Computed values

copper (Cu) (space group Fm$\bar{3}$m), cleavage fracture on a (111) plane decorated with La_Cu substitutional defects, 4.52 La atoms/nm² (1 per 4 primitive surface cells), charge-neutral supercell, cleaved between atomic layers 2.06 Å apart by r2SCAN+rVV10 on r2SCAN geometries (remark: not checked against measurements; the guests by themselves already part the crystal) → change in the work of rigid separation from the pure host value, per lanthanum atom -2.36 eV, maximum traction under rigid separation (estimated at the r2SCAN peak-traction opening) 8.22 GPa, estimated change in peak cohesive stress (σ$_{max}$ − σ$_{max}$,pure)/σ$_{max}$,pure at the r2SCAN peak-traction opening -65.8 %
the intermediate in the aqueous cleavage of the Si-O bond of Si(OH)F2-OSiH3 (a cluster model of SiO2) by HF with HCl, 3 further explicit waters, etchant at 1 mol/L, its parts already together, associative path; at this point: adduct by ωB97M-V/SMD//B3LYP-D4 → Wiberg bond order between the central Si and the leaving O 0.64, IAO partial charge of the central Si 2.01 e, leaving O atom charge (IAO) -0.99 e
amorphous Si$_2$N$_2$O slab bearing NH$_2$ (1.7 nm⁻²), OH (3.4 nm⁻²) and NH (3.4 nm⁻²), reaction O-H* + Hf(NMe2)4 → O-Hf(NMe2)3* + HNMe2 (with further changes of bonds; Hf(NMe2)4 = tetrakis(dimethylamido)hafnium), slab cell with a surface area of 1.18 nm² by optB88-vdW//r2SCAN+rVV10 (remark: not checked against measurements; its edge-sharing tetrahedra may be unusually reactive; one patch of a glass that a learned potential made; other bonds change too; the slab has a lower form) → reaction energy before product desorption, relative to the separated reactants -2.28 eV, reaction energy between isolated reactants and isolated products -1.70 eV, desorption energy E$_{des}$ of the gas-phase product 0.58 eV
3C-carborundum, Sc incorporated on the Si sublattice (Sc$_{Si}$), charge -1, defect conc. 1E20 cm-3, w/o free-carrier scattering by HSE06 (partly with r2SCAN force constants) + T-matrix and Boltzmann transport (remark: the same calculation in r2SCAN missed its lab check on dopants that give free carriers; from a small supercell, whose images affect the defect strongly) → mode-averaged phonon scattering rate at 2 THz due solely to defect-induced mass disorder 0.025 ns⁻¹, mode-averaged phonon scattering rate at 3 THz due solely to defect-induced mass disorder 0.15 ns⁻¹, mode-averaged phonon scattering rate at 4 THz due solely to defect-induced mass disorder 0.56 ns⁻¹, mode-averaged phonon scattering rate at 6 THz due solely to defect-induced mass disorder 5.3 ns⁻¹, mode-averaged phonon scattering rate at 8 THz due solely to defect-induced mass disorder 37 ns⁻¹, mode-averaged phonon scattering rate at 12 THz due solely to defect-induced mass disorder 28 ns⁻¹
first intermediate in the aqueous cleavage of the Si-N bond of Si(SiH3)(NH2)2-NHSiH3 (a cluster model of silicon-rich nitride) by F⁻, 3 further explicit waters, etchant at 1 mol/L, associative path; at this point: adduct by B3LYP-D4/C-PCM → length of the Si–N bond to the leaving group 1.757 Å, Si–F distance to the incoming group 1.823 Å, new bond–leaving group bond angle 87 °
zirconium (Zr) (space group P6$_3$/mmc), In substituting for Zr at the I2 intrinsic stacking fault on (0001) by DFT-r2SCAN (remark: this method missed its lab check) → change in fault energy per 1% of sites, estimated for a dilute random solid solution -17.5 mJ/m²
the transition state of the gas-phase reaction Si(CH3)3(NHSi(CH3)3) + SiH(OSiH3)3 → SiH(CH3)3 + Si(CH3)3(NHSi(OSiH3)3), singlet path; second reactant: a molecular model of a hydride; surface modeled: silica by ωB97X-D3(BJ) → length of the forming Si–N bond 1.79 Å, Mayer's bond order for the nascent silicon-nitrogen bond 0.91
Si–C bond scission by water in the low-k SiOCH cluster model Si(OSiH$_3$)$_3$–CH$_3$ under aqueous conditions, associative reaction in pure water with 3 more waters included explicitly by ωB97M-V/SMD//B3LYP-D4 (remark: this method missed its lab check; the change with temperature is unreliable) → Gibbs free energy barrier at 80 °C (largest rise from the reactants or any preceding minimum) 217.7 kJ mol⁻¹, log10(k$_{Eyring}$/s⁻¹) per bond at 80 °C in pure water -19.3, Gibbs free energy barrier at 160 °C (largest rise from the reactants or any preceding minimum) 233.9 kJ mol⁻¹, log10(k$_{Eyring}$/s⁻¹) per bond at 160 °C in pure water -15.3
amorphous InGaZnO4 of low density (5.24 g/cm³), O atom (bonded to 1 In, 1 Ga and 2 Zn at 1.89 to 2.21 Å), defect-free, quenched sample 7 by LAK on r2SCAN geometries (remark: such values missed their lab check; a learned potential made the glass) → nuclear quadrupole coupling constant C_Q of ¹⁷O 1.58 MHz
CHOH on Ru(0001) in the presence of preadsorbed EtCp (1.3 ligands/nm²), lateral cell area: 1.59 nm² by optB88-vdW//rev-vdW-DF2 (remark: the same calculation in rev-vdW-DF2 missed its lab check on clean surfaces; an adsorbed state may be short-lived; the clean surface's cell may differ in width) → adsorption energy penalty vs. the clean surface (positive = weaker binding) 0.12 eV
CF$_2$ on the bare InP(110) surface, non-dissociative adsorption, θ = 0.68 nm⁻² by RPBE-D3//r2SCAN+rVV10 (remark: the same calculation in r2SCAN+rVV10 missed its lab check; a bond of the surface opens) → adsorption energy E$_{ads}$ (negative = exothermic) -0.97 eV
monoclinic ZrO$_2$, space group P21/c, doped with gadolinium (12.5% of cation sites) and containing 3.12% compensating oxygen vacancies, ε$_{xx}$ = ε$_{yy}$ = 0% referred to the polar phase's (001) plane, this phase's own lowest-energy orientation, one SQS realization, Zr$_{28}$Gd$_4$O$_{62}$ by r2SCAN+rVV10 → crystallographic density 6.075 g/cm³, effective polar-mode frequency 336 cm⁻¹
amorphous SiO$_2$ surface at a coverage of 4.1 OH per nm², C atom (in CH2O; bonded to 2 H and O, and to O of the surface) of reacted HCHO (inserted into a surface Si-O bond), adsorbate coverage of 0.69 per nm² by PBEsol ΔSCF on r2SCAN+rVV10 geometries (remark: not checked against measurements; one small patch, and a learned potential made the glass; the surface is metastable, as it has a lower form; other products may be lower) → C 1s core-level shift with respect to gaseous HCHO (its C bound to 2 H and O) -0.37 eV
the gas-phase dissociative electron attachment e⁻ + Si(CH2SiMe3)(OMe)3 → Si(CH2SiMe3)(OMe)2 + OCH3⁻ by ωB97M-V//ωB97X-D3(BJ) (remark: not checked against measurements) → thermodynamic energy threshold E$_{thr}$ at 0 K 3.80 eV
Si–Cl cleavage reaction of SiCl$_2$(OH)-Cl with OH⁻ in water, associative pathway, 3 additional explicit waters, etchant concentration 1 mol/L by DLPNO-CCSD(T)/CBS//B3LYP-D4 plus ωB97M-V/SMD solvation (remark: this method missed its lab check) → G$_{rel}$ of the reactant complex (RC) at 25 °C, with the infinitely separated reactants set to zero -57.1 kJ mol⁻¹, relative Gibbs energy of TS1 (Si-O formation, 25 °C, separated reactants taken as zero) 11.2 kJ mol⁻¹, Gibbs free energy change for forming the intermediate adduct from the separated reactants at 25 °C 10.6 kJ mol⁻¹, free energy of the second transition state (Si–Cl bond breaking and 3 hydrogen transfers) with respect to the isolated reactants at 25 °C 21.6 kJ mol⁻¹, relative free energy of the product complex (PC) at 25 °C, with the sum of the isolated reactants set to zero -133.5 kJ mol⁻¹
gas-phase reaction GeCl3(NHEt) → GeCl3(NH2) + C2H4 by r2SCAN-D4//PBE0-D3(BJ) (remark: not checked against measurements) → enthalpy change of the reaction at 298 K 75.5 kJ mol⁻¹
aqueous-phase reaction of the [GeF$_4$-F]⁻ anion with water to break the Ge-F bond, associative reaction in pure water with 3 more waters included explicitly by ωB97M-V/SMD//B3LYP-D4 (remark: this method missed its lab check) → G$_{rel}$ of the reactant complex (RC) at 25 °C, with the infinitely separated reactants set to zero 21.6 kJ mol⁻¹, relative Gibbs energy of TS1 (Ge-O formation, 25 °C, separated reactants taken as zero) 29.0 kJ mol⁻¹, relative free energy ΔG of the adduct IM1 at 25 °C (separated reactants taken as zero) -28.3 kJ mol⁻¹, relative Gibbs energy of the adduct INT2 (25 °C, separated reactants as zero) -8.7 kJ mol⁻¹, Gibbs free energy of TS3 (Ge-F bond cleavage and H transfer) relative to the separated reactants at 25 °C 33.3 kJ mol⁻¹, relative free energy of the product complex (PC) at 25 °C, with the sum of the isolated reactants set to zero -2.8 kJ mol⁻¹
NiAl (space group Pm-3m), interstitial Ni by DFT-r2SCAN (remark: not checked against measurements) → defect formation energy (effective), E$_f$^eff, for the on-stoichiometry crystal at 300 °C 4.05 eV
P on Si's site with added H near the interface of HfO2/SiO2 on Si0.75Ge0.25(001) strained to Si, 3.1 Å inside Si$_{0.75}$Ge$_{0.25}$ from interface 1, the top Si$_{0.75}$Ge$_{0.25}$ (001) surface capped by SiO$_2$ by TASK (remark: one site in one model; one charge is only metastable; the passivant doesn't stay bonded at the defect; its depth differs with its charge; the same calculation in HSE06 missed its lab check) → defect transition level (+2/+1) above E$_V$ of Si$_{0.75}$Ge$_{0.25}$ -0.07 eV, defect transition level (+1/0) above E$_V$ of Si$_{0.75}$Ge$_{0.25}$ -0.75 eV
zinc-blende Si$_{0.5}$Ge$_{0.5}$ (space group F$\bar{4}$3m), interstitial C atom (C$_{i}$), an ordered alloy, charge -1, spin 1/2, about Cs symmetry, nucleus: C with 2 Si at 1.78 Å and 1 Ge at 1.88 Å, part of the defect, 1.88 Å from the atom with the most spin by DD-PBE0 on HSE06 geometries (remark: rough, as it's sensitive to the k-mesh) → carbon-13 contact hyperfine coupling 2.47 MHz, anisotropic ¹³C HFC A$_{aniso}$ (A∥ = A$_{iso}$ + 2A_aniso) 2.06 MHz
alpha-beryllium monoxide, P incorporated on the Be sublattice (P$_{Be}$), charge state +3, free-carrier scattering neglected, defect concentration 1 × 10²⁰ cm⁻³, directionally averaged by HSE06 (partly with r2SCAN force constants) + T-matrix and Boltzmann transport (remark: the same calculation in r2SCAN missed its lab check on dopants that give free carriers; the defect's scattering is probably a little low; from a small supercell, whose images affect the defect strongly; the force constants are rough) → lattice thermal conductivity κ$_L$ at 200 K 232 W/m·K, lattice thermal conductivity κ$_L$ at 400 K 120 W/m·K, lattice thermal conductivity κ$_L$ at 600 K 88.5 W/m·K
a free-standing (101) film of 8 cation layers cut from polar orthorhombic (Pca21) Hf0.5Zr0.5O2, polar axis c, Hf and Zr in alternate planes, with 2 × (F⁻ added on the positive face and O replaced by F on the negative face) per 37 Å² cell by r2SCAN+rVV10 (remark: not checked against measurements; it may have no barrier to the lower form; only metastable) → difference in vacuum energy level, positively poled face minus negatively poled face -1.15 eV, ionisation potential shift relative to the clean slab (measured from the bulk valence band maximum, averaged over the two faces) 0.06 eV
TaCl on the Al-terminated (110) surface of Al$_3$Ta by RPBE//rev-vdW-DF2 (remark: the same calculation in rev-vdW-DF2 missed its lab check) → formation energy relative to Ta(s), HCl(g) and H$_2$(g) -0.21 eV
gas-phase dissociation CuF(vtms) → Cu(vtms) + F, vtms: vinyltrimethylsilane by r2SCAN-D4//ωB97X-D3(BJ) (remark: not checked against measurements) → ΔE$_{diss}$(0 K) 5.93 eV
boron-doped wurtzite AlN (4.17% of cation sites), (0001) thin film, +2% epitaxial strain, one Al$_{46}$B$_2$N$_{48}$ SQS supercell, lowest unconstrained path found for ferroelectric switching of 48 f.u. by HSE06 on r2SCAN+rVV10 geometries (remark: not checked against measurements) → energy barrier to polarisation reversal, ΔE$_b$ 76.8 meV per formula unit
I on N's site in free-standing monolayer h-BN by r2SCAN+rVV10 + spin-orbit coupling (remark: the conduction band edge is a weakly bound state; such values missed their lab check) → (2+/+) CTL below the CBM 6.31 eV, (+/0) CTL below the CBM 5.34 eV, (0/-) CTL below the CBM 0.60 eV
O-doped wurtzite Al$_{0.75}$Sc$_{0.25}$N with O on 12.5% of anion sites and charge-compensating vacancies on 4.17% of cation sites, unstressed, disorder represented by a single Al$_{34}$Sc$_{12}$N$_{42}$O$_6$ quasirandom cell by DFT (LDA) (remark: not checked against measurements) → a-axis lattice constant 3.210 Å, c-axis lattice constant 4.919 Å
the gas-phase dissociation CoCl(NH2) → Co(NH2) + Cl by r2SCAN-D4//ωB97X-D3(BJ) (remark: not checked against measurements; an electronic state is unsure) → ΔE$_{diss}$(0 K) 4.58 eV
wurtzite gallium mononitride (space group P6$_3$mc), complex formed by an interstitial H atom and an interstitial H atom (H$_{i}$–H$_{i}$), charge 0, atom: N with 4 Ga at 1.94 to 1.98 Å, 2.2 Å from the defect by r2SCAN ΔSCF (remark: such values missed their lab check) → binding-energy shift of the N 1s photoemission peak from its position in the defect-free material -0.10 eV, initial-state contribution to the N 1s core-level shift relative to the perfect crystal -0.07 eV, final-state term of the N 1s CLS (referenced to the defect-free bulk) -0.03 eV
diamond cubic Si (space group Fd-3m), Ge on Si's site next to interstitial N, charge +1, Cs symmetry, atom: the defect's N, with 3 Si as neighbours by DFT-r2SCAN → on-site IFC along the stiffest principal axis (rest of the lattice fixed) 30.0 eV/Å², intermediate principal value of the onsite force-constant tensor Φ$_{ii}$ (all other atoms clamped) 27.3 eV/Å², lowest eigenvalue of the single-atom Hessian (all other atoms frozen) 3.56 eV/Å²
Ir interstitial in a-Al$_2$O$_3$, ground-state site in each structural model, averaged over models by HSE06 on r2SCAN geometries (remark: not checked against measurements; a learned potential made the glass) → (3+/2+) CTL above the VBM 1.79 eV, (2+/+) CTL above the VBM 2.33 eV, (+/-) CTL above the VBM 3.46 eV
gas-phase reaction Si(nBu)F3 → SiHF3 + C4H8, C4H8: 1-butene by transition-state theory on ωB97M-V//PBE0-D3(BJ) (remark: not checked against measurements) → common logarithm of the unimolecular rate coefficient in the high-pressure limit (s⁻¹), 200 °C -23.0, common logarithm of the unimolecular rate coefficient in the high-pressure limit (s⁻¹), 300 °C -16.7, common logarithm of the unimolecular rate coefficient in the high-pressure limit (s⁻¹), 400 °C -12.2